Simulation summary

Compound; Space group; System; Functional; Remark; Result
HfGeSiN4; Cm; neutral Si vacancy (4-fold site), 28-atom cell; AM05; doubtful: the moment doesn't fit the electron count, so bands are partly filled on this k-mesh; "computed maximum gap around the Fermi energy 1.390 eV; computed energy separation between the highest filled and lowest empty states 0.000 eV"
Ru4Ti3Ta; Im-3m; -; DFT-PBEsol; -; mixing enthalpy with respect to Pm-3m TiRu and Pm-3m TaRu -26.38 meV atom⁻¹
Zn7PtSr2; P-4m2; V_Zn^{0} (site 5 of 5), 30-atom host supercell, chemical potentials taken from the elemental phases; DFT-PBEsol; -; formation energy 0.59 eV
Bi2Sn4P; R-3m; -; DFT (r2SCAN); -; "lattice parameter a 4.303 Å; length of lattice vector c 37.71 Å"
Be2SSe; P-4m2; As_S, 25% As doping; DFT (r2SCAN); -; "lattice parameter a 3.597 Å; length of lattice vector c 4.987 Å; average distance from the impurity site to the 4 nearest atoms 2.220 Å; relative variation of the volume per atom 2.253 %"
PtS; P42/mmc; vanadium replacing platinum, on 1 of 16 sublattice sites; PBEsol+DMFT; -; "largest lasting magnetic moment of any d shell in the paramagnetic regime 3.005 μB; maximum equal-time d-shell moment 3.155 μB"
In7Pd2Sc(100) slab; I4/mmm; film thickness 9.0 Å; DFT (r2SCAN); -; work function Φ 4.37 eV
Au3V(100) slab; P4/nmm; film thickness 6.2 Å; DFT (r2SCAN); -; density of states within about 0.2 eV of the Fermi energy 0.524 states/eV per atom